| Crystal | Functional | Remark | Segregation energy, E_seg, with respect to the most stable bulk site in Cu (negative for attraction) [eV] |
|---|---|---|---|
| intergranular chlorine diffusion along the Σ3(112)[1-10] symmetrical tilt boundary in fcc copper | RPBE | the same calculation in r2SCAN missed its lab check | -0.53 |